First-principles data

* Co$_{4}$MgScB$_{4}$ (#65): DFT (r2SCAN) density 5.87 g/cm³, energy above competing phases 19 meV/atom, cohesive energy 5.30 eV/atom, states at Fermi level 0.45 per eV per atom
* In$_{2}$IrCe (#63): DFT (r2SCAN) density 10.23 g/cm³, energy above competing phases -2 meV/atom, cohesive energy 4.64 eV/atom, states at Fermi level 0.66 per eV per atom
* Sn$_{3}$Ba$_{2}$S$_{8}$ (#12): DFT (r2SCAN) density 4.07 g/cm³, energy above competing phases 56 meV/atom, cohesive energy 3.94 eV/atom
* LaNaSe$_{2}$ (#166): DFT (r2SCAN) density 4.66 g/cm³, energy above competing phases -61 meV/atom, cohesive energy 4.55 eV/atom
* InSbSe (C2/m): r2SCAN+rVV10 density 6.13 g/cm³, energy above competing phases 88 meV/atom, cohesive energy 3.05 eV/atom, states at Fermi level 0.28 per eV per atom
* Zn$_{2}$NiTi$_{3}$ (#123): DFT (r2SCAN) density 6.23 g/cm³, energy above competing phases 40 meV/atom, cohesive energy 3.88 eV/atom, states at Fermi level 0.43 per eV per atom
* Co$_{5}$TaSc$_{2}$B$_{2}$ (#127): revTPSS density 8.55 g/cm³, states at Fermi level 0.39 per eV per atom
* tetragonal double perovskite WCaSr$_{2}$O$_{6}$: DFT (r2SCAN) density 5.94 g/cm³, energy above competing phases 17 meV/atom, cohesive energy 6.11 eV/atom
* TiZr$_{2}$N$_{2}$ (#12): r2SCAN+rVV10 density 6.40 g/cm³, energy above competing phases 9 meV/atom, cohesive energy 6.99 eV/atom, states at Fermi level 0.35 per eV per atom
* Cu32H (Pm-3m), no spin: DFT (r2SCAN) density 9.16 g/cm³, cohesive energy 3.83 eV/atom, states at Fermi level 0.279 per eV per atom
* zinc orthostannate (#55): r2SCAN+rVV10 density 6.50 g/cm³, energy above competing phases 30 meV/atom, cohesive energy 4.36 eV/atom [lab value: Zn2SnO4 (spinel, Fd-3m): density = 6.393 g/cm³ (X-ray density)]
* TiNi2Cu (Pmmn): DFT (r2SCAN) density 8.00 g/cm³, energy above competing phases 21 meV/atom, states at Fermi level 0.51 per eV per atom
* HgInPSe (R3m): DFT (r2SCAN) density 6.45 g/cm³, energy above competing phases 22 meV/atom, cohesive energy 2.53 eV/atom
* stannite-type silver zinc tin sulfide: r2SCAN+rVV10 density 4.86 g/cm³, energy above competing phases 27 meV/atom, cohesive energy 3.44 eV/atom [lab value: Ag2ZnSnS4 (pirquitasite, I-4): density = 4.822 g/cm³ (X-ray density, natural mineral)]
* V$_{2}$Zr$_{2}$C$_{3}$ (#12): revTPSS density 6.18 g/cm³, states at Fermi level 0.42 per eV per atom
* TbMg$_{4}$O$_{10}$B$_{3}$ (#8): DFT (r2SCAN) density 4.09 g/cm³, energy above competing phases 47 meV/atom